Q: What does transition-state theory on PBEsol with r2SCAN+rVV10's prefactor give for an isolated Si adatom on Cu(111) (remark: the same calculation in r2SCAN+rVV10 missed its lab check on barriers; only a scale, as the barrier is under 3 kT)?
A: The rate constant k_hop(25 °C) per path, easiest direction is 3.6e+11 s⁻¹, the rate constant k_hop(100 °C) per path, easiest direction is 5.7e+11 s⁻¹, the rate constant k_hop(250 °C) per path, easiest direction is 9.7e+11 s⁻¹ and the rate constant k_hop(400 °C) per path, easiest direction is 1.3e+12 s⁻¹.